First-principles data

When Ni5Pt (space group P-62m) is calculated with r2SCAN, the electronic density of states near the Fermi level (within about 0.2 eV) is 1.465 states/eV per atom, the spin polarization near EF is -81.06 % and the maximum local spin moment is 0.793 Bohr magnetons. When Bi6O8S (space group R-3) is calculated with GW (G0W0 from HSE06), the calculated energy band gap is 3.12 eV.